Calculated properties

compound & space group & case & theory & remark & result \\
\hline
organosilicate glass (SiCOH) with CH2 as a quarter of its bridges (modelled as Si32C16O48H32) & - & one NH3 molecule & rev-vdW-DF2 on r²SCAN+rVV10 geometries & not checked against measurements; the glass is a bond-switching model; in some cells a lower path may be missing, or the top is approximate, as no saddle converged, or what the saddle joins is unconfirmed & 5-cell median of the bottleneck energy on the easiest permeation path through the glass, relative to the permeant in vacuum 0.45 eV; activation energy for diffusion, from the most stable site to the top of the easiest path through the glass (median of 5 cells) 0.91 eV \\
gas-phase dissociative electron attachment e⁻ + MoO2(NEt2) → MoO(NEt2) + O⁻ & - & - & PBE0-D3(BJ)//ωB97X-D3(BJ) & not checked against measurements & thermodynamic energy threshold E$_{thr}$ at 0 K 5.04 eV \\
second TS in the In-O bond-breaking reaction of the In$_{2}$O$_{3}$ model cluster In(OH)F(H$_{2}$O)-OIn(OH)$_{2}$(H$_{2}$O) with HF$_{2}$⁻(aq) & - & 3 further explicit waters, etchant at 1 mol/L, a path on which the metal first binds the new group; at this point: In-O breaks & B3LYP-D4/C-PCM & - & In–O distance to the leaving group 2.950 Å; imaginary frequency magnitude 109 cm^-1 \\
HCHO adsorbed on Si-terminated ZrSi2(021) (axes c < a < b) & - & - & rev-vdW-DF2 & this method missed its lab check & surface binding energy of the adsorbate, E$_{b}$ (negative if bound) -1.90 eV; formation energy w.r.t. CH$_{4}$(g) + H$_{2}$O(g) + H$_{2}$(g) 0.44 eV \\
the gas-phase dissociation RuO2H2⁺ (rearranged) → RuO2H⁺ (rearranged) + H & - & - & ωB97M-V//ωB97X-D3(BJ) & not checked against measurements; unsure, as CCSD(T) disagrees & ΔE$_{diss}$(0 K) 1.44 eV \\
aqueous cleavage of the Si-Si bond of Si(OH)3-SiH2CH3 (a cluster model of carbon-doped silicon) by OH⁻ & - & 3 further explicit waters, etchant at 1 mol/L, an alternative to the lowest path found, associative path & DLPNO-CCSD(T)/CBS//B3LYP-D4 plus ωB97M-V/SMD solvation & this method missed its lab check & largest free energy barrier at 25 °C measured from the reactants or any preceding minimum 53.5 kJ/mol \\
InAs (space group F-43m) doped with 2.8×10²⁰ cm⁻³ Ge occupying 1.56% of the In sublattice & - & periodic array of neutral dopants, at the undoped r2SCAN+rVV10 lattice, no spin-orbit coupling & DFT-r2SCAN & the same calculation in HSE06 missed its lab check & calculated ΔE$_{g}$ on doping (host-like band edges) -0.076 eV \\
near-interface H interstitial at Al$_{2}$O$_{3}$ on GaN(0001) & - & 3.7 Å into the amorphous Al2O3 from interface 1, the Ga face, (0001), of GaN against Al2O3, bonded to 1 O at charge +1, bonded to 1 Al at charge -1 & DFT-HSE06 & one site in one model; its depth differs with its charge & net spin polarization N↑ − N↓ in charge state +1 0.00 Bohr magnetons; nearest-neighbor distance of the H atom, to O, charge state +1 0.968 Å; q$_{IAO}$(H), charge state +1 0.41 e \\
Mg1 O1 & - & As at the O position & DD-RSH-CAM & an unsure finite-size correction; the host's gap may be too wide; this method missed its lab check & trap level E$_{t}$ − E$_{v}$ (5+/3+) 2.41 eV; trap depth E$_{c}$ − E$_{t}$ (5+/3+) 6.11 eV \\
baddeleyite-type HfO$_{2}$ & - & H at an interstitial site, charge -1, no free-carrier scattering, 1e20 defects/cm³, 300 K, relaxation-time approximation & HSE06 (partly with r²SCAN force constants) + T-matrix and Boltzmann transport & the same calculation in r2SCAN missed its lab check on dopants that give free carriers; the defect's scattering is probably a little low; the host's anharmonic force constants fit less well than usual & frequency below which phonons carry 50% of the heat 2.2 THz; phonon MFP Λ at κ$_{cum}$/κ$_{L}$ = 50% 37 nm \\
the reaction COOH* → CO2* + H* on Mo(110) precovered with 10.7 O per nm² & - & 1.12 nm² cell & r²SCAN+rVV10//rev-vdW-DF2 & the same calculation in rev-vdW-DF2 missed its lab check on clean surfaces' barriers; the layer rearranges into a lower form than its reference; the layer has a lower arrangement that the search missed; the barrier may be far too high, as the path may not begin at the reactant's lowest pose; the layer rearranges into a higher form than its reference, and a lower one may exist & reverse activation barrier from the separately adsorbed products 1.33 eV \\
chlorine-passivated Si$_{0.5}$Ge$_{0.5}$(100)-2×1 surface with a single Cl bonded to every dimer atom & - & etch step (*Ge)SiCl3 + *Ge-Cl → *Ge-*Ge + SiCl4(g), where the two that stay were already bonded before the step (SiCl4 leaving, with a neighbour's Cl; once the site has reacted with 2 HCl), at the Si that starts bonded to Cl at 2.03, Cl at 2.03, Cl at 2.04 and Ge at 2.43 Å, whose 2.43 Å bond breaks, 1.22 nm² cell & r²SCAN+rVV10 & not checked against measurements; includes the strain of a crowded layer; may include the relief of strain in an etched pit; one random arrangement of the alloy & reaction energy (to the adsorbed products, before desorption) 0.25 eV \\
aqueous conversion of [In(HO2)2(H2O)5]⁺ (capped octahedral, singlet, ligand bound by 2 O, protonated at O ×2) to [In(HO2)2(H2O)4]⁺ (octahedral, singlet, ligand bound by 2 O, protonated at O ×2) & - & balanced by liquid water; ligand, in any protonation state: peroxide & PBE0-D3(BJ)/SMD//B3LYP-D4 with no outer waters & not checked against measurements & ΔG°(25 °C) -24.0 kJ/mol \\
splitting of surface-bound CH$_{3}$NCH into surface-bound CH$_{2}$NCH and one hydrogen adatom on the nickel/silicon-terminated (010) face of NiSi (b the shortest axis, c the longest) & - & - & r²SCAN+rVV10//rev-vdW-DF2 & the same calculation in rev-vdW-DF2 missed its lab check & energy barrier for the surface reaction from the adsorbed initial state 0.71 eV \\
zinc-blende GaP & F-43m & C on P's site, charge -1, no free-carrier scattering, 1e20 defects/cm³ & PBEsol (partly with r²SCAN force constants) + T-matrix and Boltzmann transport & the same calculation in r2SCAN missed its lab check on dopants that give free carriers; the defect's scattering is probably a little low & κ$_{lat}$ at 300 K with the defect modeled as a pure force-constant perturbation 71.2 W/m-K \\
amorphous InGaZnO4 (cooled at 270 K/ps) & - & Ga atom (bonded to 4 O; 2.62 Å from the defect) at interstitial H (charge -1; as H on metal; nearest metals Ga at 1.7 Å, In at 2.3 Å, Ga at 2.5 Å, Ga at 2.6 Å and Zn at 3.1 Å) & DFT-r2SCAN & such values missed their lab check; a learned potential made the glass; usually not the lowest form at this charge; the sign means little, as η is near 1 & ⁷¹Ga quadrupolar coupling constant C_Q -15.0 MHz; quadrupolar asymmetry 0.91 \\